First-principles data

Compound & Case & Method & Remark & Dopant or impurity segregation energy, bulk Al substitutional site as zero (negative if trapped) [eV] \\
\hline
Ti at the Σ5 (001) twist grain boundary in fcc Al & substituting on the most compressed Al site, one solute atom per 0.80 nm² & r²SCAN & this method missed its lab check; may depend on the cell's size & -0.15 \\